Calculated properties

r2SCAN+rVV10 predicts that the 121Sb Mössbauer spectrum of HfSbSe4 in C2/m has a Sb isomer shift relative to InSb of -3.38 mm/s, an e²qQ for Sb of -1.95 mm/s, an electric field gradient V_zz at Sb of 4.46 ×10²¹ V/m² and a η_Q(Sb) of 0.20.
DFT (r2SCAN) predicts that TiCu6Zn in C2/m has a first-neighbor distance r(Cu–Cu) of 2.53 Å, a Cu–Zn nearest-neighbor distance of 2.55 Å and a Ti–Cu nearest-neighbor distance of 2.59 Å.
r2SCAN shifted to the HSE06 gap predicts that CeHPo in P-6m2 has an ordinary-ray index of refraction at a wavelength of 589 nm of 3.00 and an index of refraction along c at a wavelength of 589 nm of 3.16.
DFT (r2SCAN) gives PtTl2F5 in Immm an E_form of -1.7 eV per atom.
DFT (r2SCAN) predicts that ZnSc2Y6 in P42/mnm has a plasma frequency of 1.57 eV, an rms electron group velocity at E_F of 1.55 ×10⁵ m/s, a λ × ρ_0 of 32.7 ×10⁻¹⁶ Ω m², a minimum plasma frequency of 1.18 eV, a largest principal plasma frequency of 2.14 eV and a product of resistivity and electron mean free path along the most favourable axis of 18.9 ×10⁻¹⁶ Ω m².
hybrid DFT (HSE06) gives ScMnRbS3 in Cmcm a calculated E_g of 2.8 eV.
DFT (r2SCAN) gives AgGa3Al2 in C2/m an E_form of 0.1 eV per atom.
DFT (r2SCAN) gives Mg17Al11Si in Cm a Fermi-level density of states of 0.32 per eV per atom.